First-principles data

Formula, Symmetry, Theory, Formation energy per atom [eV per atom]
MgHg2SSe2, P3m1, PET-OMat-S (machine-learned potential), -0.41
CaInAsS, R3m, DFT-PBEsol, -0.95